Calculations on AgZnInTe3 (I-42d) with HSE06 hybrid DFT yield a mean atomic volume of 32.4 Å³ per atom.